Simulation summary

## O_i close to the Si(110)–SiO$_2$ boundary, 0.5 Å into the Si from interface 2, bonded to 2 Si at charge 0
TASK results
remark: one site in one model; shallow levels aren't counted
q for all E$_F$ within the Si band gap: 0.00 e